Calculated properties

We ran DFT-r2SCAN on In2Al3As5 (I-4m2, tetragonal) and found that its lattice constant a is 4.131 Å, its unit-cell parameter c is 29.25 Å, its ρ is 4.560 g/cm3 and its mean nearest-neighbor separation is 2.502 Å.
We ran DFT-r2SCAN on Ti6Sn2O (P-3m1, trigonal) and found that its lattice constant a is 5.914 Å, its unit-cell parameter c is 4.765 Å, its ρ is 6.219 g/cm3 and its mean nearest-neighbor separation is 2.281 Å.
We ran DFT-r2SCAN on MgAl2Se4 (I-42m) (+1.5% biaxial strain in the (001) plane) and found that its lattice constant a is 5.544 Å, its unit-cell parameter c is 11.70 Å, its ρ is 3.642 g/cm3, its mean nearest-neighbor separation is 2.444 Å, its shortest Mg–neighbor distance in the first coordination shell is 2.571 Å and its distance from magnesium to the furthest atom in its first coordination sphere is 2.571 Å.
When AlB2-type TaB2 (P6/mmm) (-2% uniaxial strain along [11-20]) is calculated with DFT-r2SCAN, the lattice constant a is 3.076 Å, the unit-cell parameter c is 3.338 Å, the ρ is 12.43 g/cm3, the mean nearest-neighbor separation is 1.979 Å, the shortest B–neighbor distance in the first coordination shell is 1.757 Å and the distance from boron to the furthest atom in its first coordination sphere is 1.786 Å. Experimentally, unstrained TaB2 (AlB2 type, P6/mmm) has a density of 12.6 g/cm³ (X-ray). Experimentally, unstrained TaB2 (hexagonal, P6/mmm) has a = 3.098 Å.